[DFT (r2SCAN)] Zr5Rh3 (P63/mcm): elastic constant (C11) = 205 GPa, elastic constant (C12) = 147 GPa, elastic constant (C13) = 113 GPa, elastic constant (C33) = 198 GPa, elastic constant (C44) = 32.3 GPa
[DFT (r2SCAN)] tetragonal zirconium nickel phosphide (Zr4NiP) (P4/mcc): elastic constant (C11) = 207 GPa, elastic constant (C12) = 115 GPa, elastic constant (C13) = 84.2 GPa, elastic constant (C33) = 204 GPa, elastic constant (C44) = 74.0 GPa, elastic constant (C66) = 23.8 GPa
[DFT (r2SCAN)] tetragonal barium copper sulfide (BaCu4S4) (I4/m): elastic constant (C16) = -10.8 GPa
[DFT (r2SCAN)] hexagonal titanium tantalum aluminum carbide (TiTaAlC) (P-6m2): elastic constant (C11) = 361 GPa, elastic constant (C12) = 90.0 GPa, elastic constant (C13) = 98.9 GPa, elastic constant (C33) = 310 GPa, elastic constant (C44) = 141 GPa
[DFT (r2SCAN)] tetragonal calcium yttrium tin oxide (Ca2YSnO) (P4/mmm): elastic constant (C11) = 123 GPa, elastic constant (C12) = 35.4 GPa, elastic constant (C13) = 42.8 GPa, elastic constant (C33) = 145 GPa, elastic constant (C44) = 54.2 GPa, elastic constant (C66) = 49.2 GPa
[r2SCAN+rVV10] rhombohedral cesium lutetium chloride (Cs3Lu2Cl9) (R-3c): elastic constant (C11) = 34.2 GPa, elastic constant (C12) = 12.4 GPa, elastic constant (C13) = 9.5 GPa, elastic constant (C33) = 32.6 GPa, elastic constant (C44) = 7.8 GPa, elastic constant (C14) = 0.2 GPa
[DFT (r2SCAN)] orthorhombic O5 Si1 Zn2 (Imm2): elastic constant (C11) = 147 GPa, elastic constant (C12) = 97.8 GPa, elastic constant (C13) = 71.1 GPa, elastic constant (C22) = 190 GPa, elastic constant (C23) = 60.3 GPa, elastic constant (C33) = 137 GPa
[DFT (r2SCAN)] tetragonal Mn-Pd-Sn compound MnPd5Sn (P4/mmm): elastic constant (C11) = 181 GPa, elastic constant (C12) = 112 GPa, elastic constant (C13) = 134 GPa, elastic constant (C33) = 178 GPa, elastic constant (C44) = 73.6 GPa, elastic constant (C66) = 70.1 GPa
[r2SCAN+rVV10] triclinic C26H28N6 (P-1): elastic constant (C44) = 13.6 GPa, elastic constant (C55) = 2.4 GPa, elastic constant (C66) = 1.9 GPa, elastic constant (C14) = 0.2 GPa, elastic constant (C15) = 0.1 GPa, elastic constant (C16) = 0.8 GPa
[r2SCAN+rVV10] triclinic C14H18O3 (P1): elastic constant (C44) = 7.9 GPa, elastic constant (C55) = 8.0 GPa, elastic constant (C66) = 6.7 GPa, elastic constant (C14) = 3.2 GPa, elastic constant (C15) = -0.9 GPa, elastic constant (C16) = -2.1 GPa
[r2SCAN+U] monoclinic strontium cobalt fluoride (Sr2CoF6) (P2_1/c): elastic constant (C11) = 39.2 GPa, elastic constant (C12) = 38.6 GPa, elastic constant (C13) = 28.9 GPa, elastic constant (C22) = 102 GPa, elastic constant (C23) = 49.0 GPa, elastic constant (C33) = 82.0 GPa
[DFT (r2SCAN)] monoclinic titanium niobium carbide (Ti5NbC3) (C2/m): elastic constant (C11) = 383 GPa, elastic constant (C12) = 93.9 GPa, elastic constant (C13) = 149 GPa, elastic constant (C22) = 381 GPa, elastic constant (C23) = 97.4 GPa, elastic constant (C33) = 381 GPa